With HSE06+D3, we obtain for Bi3SbSe2Te4 in Pm an average distance d_avg from Sb to the 6 nearest atoms of 3.007 Å and an average distance d_avg from Bi to the 6 nearest atoms of 3.050 Å.